Relaxed structures from a DFT study of interstitial H at the C core of the 90° Shockley partial in SiC (F-43m)

They can include metastable forms and reference structures, such as a clean host or a free molecule. Learned potentials proposed many of the starting structures, and made any amorphous part.

The defect in the dipole's cell (C288HSi288, net moment 1 μB), relaxed in r2SCAN:
577
Lattice="15.0888 -15.1411 0.0158 16.9147 15.1411 -0.0209 0 0 12.3218" pbc="T T T"
C 15.715 -12.928 0.02
Si 17.463 -12.287 0.018
C 12.057 -10.415 0.02
C 17.396 -10.4 0.011
Si 13.839 -9.779 0.016
C 8.444 -7.886 0.022
C 13.823 -7.884 0.01
Si 15.607 -7.256 0.007
Si 10.241 -7.242 0.009
C 15.639 -5.365 0.003
Si 22.672 -4.813 0.009
Si 6.602 -4.697 0.015
C 22.689 -2.953 0.005
C 27.845 -2.902 0.018
C 6.528 -2.805 0.011
Si 2.881 -2.197 0.018
C 2.627 -0.309 0.04
C 14.288 -0.313 -0.001
Si 0.825 0.321 0.015
Si 6.056 0.36 0.021
C 27.269 2.162 0.019
Si 23.545 2.751 0.046
Si 29.049 2.83 0.009
Si 12.823 2.902 -0.004
C 18.153 4.732 -0.004
C 23.551 4.677 0.025
C 12.867 4.769 0.001
Si 25.355 5.325 0.012
Si 14.629 5.381 -0.002
Si 19.95 5.352 0
C 9.341 7.246 -0.01
C 14.637 7.259 0.003
C 19.968 7.251 0.002
Si 11.102 7.863 0.013
Si 16.402 7.889 -0.001
Si 21.757 7.885 0.008
C 11.078 9.731 0.035
C 16.366 9.776 0
C 21.733 9.787 0.001
Si 12.827 10.367 0.006
Si 18.131 10.409 -0.002
C 18.037 12.297 -0.006
Si 14.477 12.914 -0.007
Si 24.428 -2.35 0.104
Si 10.913 0.503 0.136
C 24.467 -0.524 0.279
Si 8.815 0.507 1.167
C 20.035 -10.367 1.531
C 16.49 -7.886 1.547
C 21.779 -7.879 1.533
Si 18.259 -7.254 1.542
Si 23.551 -7.285 1.543
C 12.964 -5.353 1.548
C 18.283 -5.374 1.54
C 23.546 -5.434 1.547
Si 20.055 -4.762 1.538
Si 9.367 -4.662 1.511
Si 14.768 -4.73 1.545
C 20.124 -2.879 1.532
C 14.872 -2.837 1.544
C 9.41 -2.733 1.451
Si 21.892 -2.289 1.54
Si 11.335 -2.151 1.526
Si 16.688 -2.205 1.533
C 22.077 -0.393 1.491
C 26.952 -0.447 1.549
C 16.926 -0.319 1.519
H 25.89 -0.206 1.547
Si 18.75 0.307 1.488
Si 30.207 0.312 1.538
C 3.266 2.228 1.54
C 13.646 2.222 1.536
C 18.958 2.196 1.52
C 8.45 2.321 1.466
Si 20.794 2.798 1.523
Si 4.987 2.904 1.52
Si 15.423 2.852 1.534
Si 10.201 2.95 1.522
C 15.495 4.739 1.537
C 20.847 4.705 1.537
C 10.221 4.799 1.534
Si 6.701 5.404 1.506
Si 11.989 5.388 1.539
Si 17.275 5.369 1.536
C 11.989 7.253 1.549
C 17.291 7.26 1.54
Si 13.749 7.879 1.543
Si 19.072 7.89 1.54
C 13.716 9.755 1.548
C 19.043 9.786 1.54
Si 15.467 10.399 1.541
Si 20.824 10.429 1.54
C 15.379 12.285 1.535
Si 17.12 12.931 1.534
C 16.913 14.822 1.531
C 13.062 -12.934 1.564
Si 14.823 -12.295 1.562
C 14.743 -10.406 1.556
Si 11.136 -9.805 1.562
Si 16.51 -9.772 1.551
C 11.131 -7.888 1.552
Si 12.93 -7.254 1.551
Si 7.546 -7.234 1.563
C 7.551 -5.3 1.551
Si 25.292 -4.796 1.605
C 3.83 -2.815 1.562
Si 27.002 -2.305 1.583
Si 5.614 -2.145 1.573
C 5.344 -0.258 1.618
C 11.753 -0.299 1.587
Si 3.49 0.343 1.572
Si 13.496 0.33 1.554
C 24.386 2.092 1.64
Si 26.288 2.713 1.573
C 26.249 4.657 1.551
Si 22.655 5.324 1.564
C 22.668 7.248 1.55
C 25.262 -2.917 1.669
Si 23.82 0.243 1.816
C 9.092 -0.277 2.893
Si 8.601 -2.104 3.023
Si 21.299 0.266 3.023
Si 7.581 2.949 3.015
C 7.583 4.804 3.041
C 15.723 -12.927 3.102
Si 17.472 -12.286 3.1
C 12.063 -10.412 3.1
C 17.4 -10.402 3.091
Si 13.844 -9.776 3.095
Si 19.154 -9.76 3.082
C 8.443 -7.887 3.101
C 13.826 -7.884 3.09
C 19.133 -7.888 3.081
Si 15.609 -7.255 3.086
Si 20.897 -7.273 3.075
Si 10.237 -7.232 3.089
C 15.642 -5.366 3.083
C 20.902 -5.416 3.076
C 10.256 -5.304 3.074
Si 22.668 -4.843 3.081
Si 12.079 -4.704 3.088
Si 17.425 -4.736 3.08
Si 6.654 -4.639 3.098
C 22.673 -3.018 3.071
C 27.872 -2.909 3.119
C 12.161 -2.805 3.095
C 17.523 -2.85 3.076
C 6.649 -2.671 3.096
Si 2.875 -2.199 3.097
Si 14.018 -2.19 3.087
Si 19.309 -2.227 3.071
C 2.638 -0.308 3.097
C 14.289 -0.307 3.107
C 19.515 -0.339 3.056
C 29.409 -0.33 3.093
Si 0.841 0.322 3.089
Si 10.863 0.348 3.089
Si 16.095 0.324 3.079
Si 27.612 0.29 3.093
C 11.015 2.24 3.057
C 16.282 2.212 3.071
C 21.654 2.152 3.087
C 27.283 2.173 3.098
C 5.826 2.352 3.072
Si 18.083 2.841 3.065
Si 29.059 2.836 3.082
Si 12.789 2.858 3.071
C 12.846 4.74 3.077
C 18.158 4.735 3.073
C 23.548 4.675 3.124
Si 25.356 5.324 3.093
Si 9.345 5.404 3.069
Si 14.618 5.366 3.077
Si 19.956 5.357 3.077
C 14.63 7.248 3.082
C 9.34 7.259 3.075
C 19.978 7.263 3.079
Si 11.106 7.863 3.09
Si 16.398 7.884 3.08
Si 21.772 7.903 3.085
C 11.09 9.724 3.111
C 16.363 9.771 3.081
C 21.764 9.827 3.079
Si 12.837 10.362 3.098
Si 18.128 10.406 3.079
C 18.034 12.296 3.076
Si 14.495 12.916 3.084
Si 24.352 -2.33 3.24
Si 6.019 0.501 3.22
Si 23.538 2.749 3.176
C 23.841 -0.505 3.694
Si 8.11 0.511 4.252
C 22.297 -0.503 4.386
C 8.441 2.322 4.55
C 13.06 -12.933 4.649
Si 14.824 -12.295 4.644
C 14.743 -10.405 4.637
C 20.033 -10.363 4.631
Si 11.155 -9.778 4.639
Si 16.51 -9.772 4.632
C 11.142 -7.871 4.629
C 16.491 -7.886 4.627
C 21.78 -7.878 4.616
Si 18.26 -7.254 4.621
Si 23.549 -7.279 4.63
Si 7.545 -7.234 4.64
Si 12.936 -7.247 4.629
C 12.969 -5.351 4.623
C 18.285 -5.376 4.619
C 23.546 -5.424 4.633
C 7.55 -5.303 4.637
Si 20.058 -4.767 4.615
Si 9.364 -4.664 4.626
Si 14.771 -4.729 4.623
C 20.131 -2.893 4.61
C 3.813 -2.833 4.632
C 14.877 -2.84 4.621
C 9.402 -2.735 4.621
Si 21.904 -2.33 4.595
Si 26.974 -2.269 4.638
Si 16.687 -2.204 4.616
Si 5.58 -2.146 4.634
C 26.776 -0.375 4.578
C 16.921 -0.318 4.616
Si 13.431 0.342 4.643
Si 18.718 0.316 4.597
Si 30.225 0.315 4.628
C 3.26 2.228 4.631
C 13.634 2.224 4.616
C 18.943 2.205 4.609
Si 15.42 2.849 4.611
Si 20.771 2.821 4.611
Si 4.983 2.91 4.624
Si 10.196 2.904 4.595
C 15.492 4.737 4.616
C 20.838 4.72 4.621
C 26.285 4.714 4.631
C 10.217 4.771 4.604
Si 22.648 5.338 4.644
Si 6.702 5.402 4.592
Si 11.983 5.377 4.619
Si 17.274 5.366 4.615
C 11.986 7.245 4.628
C 17.29 7.256 4.619
C 22.665 7.257 4.63
Si 13.75 7.87 4.625
Si 19.071 7.885 4.62
C 13.722 9.742 4.631
C 19.04 9.779 4.619
Si 15.47 10.394 4.625
Si 20.818 10.42 4.619
C 15.387 12.282 4.625
Si 17.127 12.93 4.621
C 16.937 14.824 4.62
Si 25.301 -4.814 4.67
C 25.281 -2.959 4.715
Si 11.292 -2.153 4.65
C 5.171 -0.284 4.688
C 11.571 -0.268 4.692
Si 3.428 0.334 4.658
C 24.57 2.142 4.727
Si 26.356 2.811 4.65
Si 25.009 0.262 4.919
C 7.83 -0.284 5.962
Si 21.493 0.262 6.021
Si 19.327 -2.221 6.14
Si 8.321 -2.138 6.096
C 19.615 -0.337 6.087
Si 16.081 0.325 6.147
Si 27.577 0.264 6.122
C 21.687 2.159 6.122
C 5.878 2.256 6.148
Si 18.075 2.844 6.148
Si 7.591 2.935 6.102
C 7.581 4.791 6.126
Si 9.346 5.389 6.143
C 15.721 -12.926 6.188
Si 17.467 -12.284 6.182
C 12.059 -10.413 6.181
C 17.4 -10.397 6.173
Si 13.841 -9.777 6.178
Si 19.152 -9.742 6.164
C 8.444 -7.881 6.182
C 13.824 -7.882 6.171
C 19.138 -7.869 6.162
Si 15.609 -7.254 6.168
Si 20.907 -7.255 6.157
Si 10.241 -7.24 6.169
C 15.642 -5.363 6.164
C 20.926 -5.381 6.159
C 10.271 -5.328 6.154
Si 22.699 -4.787 6.172
Si 6.602 -4.696 6.176
Si 12.088 -4.715 6.163
Si 17.428 -4.734 6.159
C 22.751 -2.903 6.167
C 27.85 -2.914 6.178
C 6.528 -2.805 6.172
C 12.19 -2.823 6.16
C 17.53 -2.845 6.154
Si 2.884 -2.197 6.184
Si 14.026 -2.196 6.16
C 2.635 -0.31 6.211
C 14.285 -0.312 6.16
C 29.377 -0.338 6.157
Si 0.838 0.322 6.193
Si 6.057 0.361 6.183
C 16.273 2.213 6.153
C 27.277 2.159 6.185
C 11.071 2.349 6.15
Si 23.546 2.757 6.21
Si 29.054 2.832 6.173
Si 12.823 2.903 6.156
C 18.152 4.735 6.157
C 23.55 4.683 6.183
C 12.866 4.769 6.16
Si 25.353 5.332 6.17
Si 14.629 5.38 6.16
Si 19.949 5.355 6.161
C 9.341 7.244 6.15
C 14.637 7.257 6.165
C 19.967 7.253 6.163
Si 11.104 7.857 6.171
Si 16.402 7.888 6.162
Si 21.757 7.887 6.168
C 11.082 9.72 6.195
C 16.367 9.773 6.165
C 21.733 9.788 6.161
Si 12.83 10.358 6.167
Si 18.132 10.407 6.162
C 18.04 12.295 6.162
Si 14.479 12.908 6.161
Si 24.522 -2.322 6.309
Si 10.912 0.503 6.297
C 25.05 -0.501 6.737
Si 8.815 0.506 7.328
C 26.58 -0.493 7.503
C 9.41 -2.733 7.612
C 22.144 -0.382 7.608
Si 18.749 0.311 7.646
C 8.45 2.32 7.627
C 13.059 -12.935 7.727
Si 14.821 -12.296 7.725
C 14.742 -10.406 7.717
C 20.034 -10.367 7.693
Si 11.133 -9.804 7.721
Si 16.509 -9.771 7.712
C 11.13 -7.887 7.713
C 16.491 -7.885 7.707
C 21.776 -7.883 7.694
Si 12.93 -7.254 7.712
Si 18.261 -7.252 7.703
Si 23.546 -7.295 7.703
Si 7.546 -7.231 7.723
C 12.964 -5.352 7.709
C 18.288 -5.37 7.699
C 23.54 -5.449 7.708
C 7.551 -5.298 7.713
Si 20.062 -4.755 7.697
Si 9.367 -4.661 7.672
Si 14.768 -4.729 7.705
C 20.14 -2.871 7.686
C 3.832 -2.816 7.726
C 14.872 -2.836 7.704
Si 21.913 -2.274 7.691
Si 26.961 -2.328 7.722
Si 11.335 -2.151 7.687
Si 16.688 -2.204 7.692
Si 5.616 -2.146 7.736
C 11.753 -0.299 7.748
C 16.925 -0.317 7.679
Si 3.495 0.343 7.738
Si 13.494 0.331 7.716
Si 30.179 0.311 7.703
C 3.268 2.228 7.704
C 13.645 2.223 7.697
C 18.956 2.2 7.679
Si 26.269 2.725 7.72
Si 20.791 2.804 7.682
Si 4.988 2.904 7.682
Si 10.201 2.949 7.683
Si 15.422 2.852 7.696
C 15.494 4.739 7.699
C 20.846 4.709 7.697
C 26.245 4.665 7.706
C 10.221 4.797 7.695
Si 22.653 5.33 7.722
Si 6.699 5.401 7.667
Si 11.989 5.385 7.7
Si 17.274 5.369 7.698
C 11.988 7.248 7.71
C 17.292 7.259 7.702
C 22.668 7.252 7.71
Si 13.747 7.877 7.707
Si 19.073 7.889 7.703
C 13.713 9.754 7.713
C 19.045 9.785 7.703
Si 15.464 10.396 7.705
Si 20.825 10.429 7.702
C 15.373 12.281 7.702
Si 17.114 12.929 7.7
C 16.896 14.821 7.7
Si 25.289 -4.84 7.772
C 5.348 -0.258 7.782
C 24.378 2.108 7.798
C 25.26 -3 7.852
Si 23.893 0.233 7.971
C 9.091 -0.277 9.054
Si 21.326 0.264 9.149
Si 19.152 -9.762 9.243
C 19.13 -7.89 9.242
Si 15.606 -7.257 9.247
Si 20.893 -7.277 9.236
Si 10.237 -7.232 9.25
C 15.641 -5.367 9.243
C 20.897 -5.42 9.237
C 10.256 -5.303 9.235
Si 22.663 -4.852 9.238
Si 12.079 -4.704 9.249
Si 17.425 -4.737 9.238
C 22.665 -3.028 9.225
C 17.525 -2.849 9.232
Si 14.018 -2.19 9.248
Si 19.313 -2.226 9.223
Si 8.601 -2.104 9.185
C 19.532 -0.337 9.202
C 29.274 -0.336 9.202
Si 0.834 0.322 9.247
Si 16.096 0.324 9.239
Si 27.391 0.263 9.168
C 11.015 2.239 9.218
C 16.282 2.213 9.233
C 21.654 2.153 9.242
C 27.243 2.161 9.24
C 5.827 2.351 9.233
Si 18.084 2.841 9.226
Si 29.035 2.817 9.236
Si 7.581 2.947 9.176
Si 12.788 2.858 9.233
C 12.846 4.74 9.24
C 18.159 4.735 9.235
C 7.582 4.801 9.201
Si 9.344 5.4 9.23
Si 14.618 5.366 9.239
Si 19.957 5.356 9.239
C 14.629 7.248 9.245
C 9.338 7.252 9.236
C 19.978 7.262 9.241
Si 16.397 7.883 9.242
Si 21.773 7.903 9.247
C 16.362 9.77 9.243
C 21.765 9.826 9.241
Si 18.127 10.405 9.241
C 18.031 12.294 9.237
Si 14.461 12.917 9.234
C 15.721 -12.927 9.263
Si 17.47 -12.287 9.261
C 12.051 -10.424 9.258
C 17.398 -10.403 9.252
Si 13.836 -9.783 9.255
C 8.443 -7.885 9.261
C 13.822 -7.888 9.25
Si 6.654 -4.64 9.259
C 27.837 -2.894 9.278
C 12.161 -2.805 9.256
C 6.65 -2.672 9.258
Si 2.873 -2.2 9.258
C 2.634 -0.308 9.258
C 14.289 -0.306 9.268
Si 10.863 0.348 9.251
Si 23.527 2.764 9.324
C 23.544 4.684 9.282
Si 25.352 5.327 9.252
Si 11.106 7.849 9.256
C 11.087 9.701 9.28
Si 12.822 10.364 9.258
Si 24.345 -2.35 9.385
Si 6.021 0.501 9.382
C 23.826 -0.515 9.768
Si 8.111 0.511 10.415
C 22.288 -0.518 10.521
Si 21.888 -2.344 10.746
Si 18.729 0.312 10.749
C 8.441 2.322 10.711
C 13.043 -12.938 10.798
Si 14.813 -12.301 10.8
C 14.737 -10.41 10.796
C 20.031 -10.366 10.792
Si 11.151 -9.783 10.799
Si 16.505 -9.776 10.792
C 11.14 -7.875 10.789
C 16.486 -7.89 10.788
C 21.775 -7.884 10.777
Si 18.255 -7.259 10.781
Si 23.544 -7.287 10.79
Si 7.545 -7.235 10.802
Si 12.935 -7.25 10.789
C 12.969 -5.353 10.784
C 18.279 -5.38 10.779
C 23.535 -5.435 10.794
C 7.551 -5.304 10.798
Si 20.05 -4.774 10.774
Si 25.29 -4.825 10.828
Si 9.365 -4.665 10.787
Si 14.771 -4.731 10.783
C 20.118 -2.899 10.765
C 3.813 -2.834 10.792
C 14.878 -2.841 10.78
C 9.402 -2.736 10.782
Si 26.937 -2.265 10.813
Si 11.293 -2.153 10.811
Si 16.689 -2.206 10.774
Si 5.58 -2.147 10.795
C 26.7 -0.371 10.774
C 5.17 -0.284 10.848
C 16.928 -0.32 10.773
Si 3.427 0.334 10.815
Si 13.432 0.342 10.804
Si 30.166 0.31 10.753
C 3.259 2.227 10.79
C 13.634 2.224 10.777
C 18.945 2.202 10.769
Si 15.421 2.848 10.773
Si 20.773 2.814 10.77
Si 26.338 2.806 10.805
Si 4.983 2.908 10.785
Si 10.196 2.904 10.757
C 15.492 4.736 10.778
C 20.84 4.716 10.783
C 26.28 4.71 10.79
C 10.217 4.77 10.766
Si 22.648 5.338 10.806
Si 6.7 5.398 10.752
Si 11.983 5.376 10.783
Si 17.274 5.365 10.776
C 11.986 7.242 10.794
C 17.29 7.255 10.781
C 22.665 7.256 10.793
Si 13.747 7.873 10.786
Si 19.071 7.885 10.782
C 13.715 9.749 10.79
C 19.04 9.778 10.779
Si 15.464 10.398 10.782
Si 20.818 10.419 10.78
C 15.373 12.287 10.774
Si 17.115 12.931 10.773
C 16.901 14.824 10.758
C 25.252 -2.974 10.872
C 11.572 -0.268 10.854
C 24.548 2.153 10.868
Si 24.899 0.271 11.008
C 7.83 -0.285 12.124
C 19.614 -0.344 12.246
Si 21.494 0.248 12.184
Si 19.148 -9.747 12.324
C 19.131 -7.877 12.323
Si 20.898 -7.265 12.318
C 20.907 -5.4 12.32
C 10.271 -5.33 12.315
Si 12.088 -4.716 12.324
Si 17.425 -4.737 12.32
C 12.191 -2.824 12.321
C 17.527 -2.848 12.315
Si 14.028 -2.197 12.321
Si 19.323 -2.226 12.301
Si 8.321 -2.139 12.257
C 29.384 -0.333 12.306
Si 16.086 0.323 12.305
Si 27.587 0.276 12.292
C 21.69 2.148 12.285
C 16.275 2.211 12.313
C 5.878 2.256 12.309
C 11.072 2.349 12.312
Si 18.078 2.841 12.308
Si 7.591 2.935 12.264
C 7.581 4.791 12.287
Si 9.346 5.391 12.305
